DFT results

Ba6Pd2Ga [#69] / r²SCAN+rVV10 / formation energy -0.34 eV per atom
V1.5Mn0.5O5 [Pmmn], random alloy / r²SCAN+rVV10 / formation energy -2.21 eV per atom
LaCuPb [#194] / r²SCAN / formation energy -0.53 eV per atom
CuSeO3 [#12] / r²SCAN+rVV10 / formation energy -0.81 eV per atom; vs measured: CuSeO3 (orthorhombic, Pbca): formation enthalpy -431.5 kJ/mol (298 K)
CeYC2Cl2 [#8] / r²SCAN+rVV10 / formation energy -1.50 eV per atom
Ni2CoCl6 [C2/m] / r²SCAN+U+rVV10 / formation energy -1.04 eV per atom
Th(HPO3)2 [#164] / r²SCAN+rVV10 / formation energy -2.43 eV per atom
Mg0.5Mn0.5Se [F-43m], random alloy / r²SCAN+rVV10 / formation energy -1.17 eV per atom
BiBrCl4 [#15] / r²SCAN+rVV10 / formation energy -0.81 eV per atom
C16H6Cu2N16 [P21/c] / r²SCAN+rVV10 / formation energy 0.24 eV per atom
InNb0.25Ta0.75O4 [#13], random-alloy phase / r²SCAN / formation energy -2.60 eV per atom
Cr0.067Zn0.933Te [#216], random-alloy phase / r²SCAN+rVV10 / formation energy -0.50 eV per atom